Q: What does PBEsol give for a neutral rhodium self-interstitial in Al$_{2}$Rh [P4/mmm, #123] (24-atom cell, Al-rich)?
A: The defect formation energy is -0.39 eV.

Task: estimate the PW91 result for a (10$\bar{1}$0)-oriented surface of Al$_{6}$SbP$_{2}$As$_{3}$ [P31m, #157] (18.1 Å film).
Answer: electron affinity 3.88 eV

Q: What does PET-OMat-S (machine-learned potential) give for Ba$_{4}$Pd$_{8}$P$_{3}$NSb$_{4}$ [I4mm, #107] (remark: doubtful: it relaxed to a cell whose proportions differ from the given one's by over 8%)?
A: The energy of formation is -0.58 eV per atom.

Q: What does PBEsol give for NaCoF$_{4}$ [Cmmm, #65]?
A: The largest spin moment on one atom is 2.917 μB.

Q: What does r²SCAN+D3(BJ) give for W$_{2}$Mo$_{2}$SSe$_{7}$ [Pm, #6]?
A: The lattice constant a is 5.685 Å, the lattice constant b is 3.283 Å and the lattice constant c is 12.98 Å.

Task: estimate the PBE result for a (0001)-oriented surface of D019 Fe$_{3}$Ga (4.1 Å film) (remark: doubtful: it includes the strain energy of another functional's geometry).
Answer: surface energy 2.12 J/m²

Task: estimate the PBE result for a (100)-oriented surface of HfNb$_{2}$C$_{3}$ [C2/m, #12] (4.8 Å film) (remark: doubtful).
Answer: density of states within about 0.2 eV of the Fermi level 0.665 states/eV per atom

Q: What does r²SCAN give for Sr$_{2}$CaAsBr$_{3}$ [P4/mmm, #123]?
A: The hole mass (harmonic mean over directions) is 0.398 m_e, the shear modulus (Hill average) is 21.97 GPa, the Young's modulus (Hill average) is 54.23 GPa, the energy of mixing from Ca3AsBr3 and Sr3AsBr3 in the Pm-3m structure is 16.66 meV/atom, the Poisson's ratio (Hill average) is 0.234 and the longitudinal speed of sound in a polycrystal is 4.099 km/s.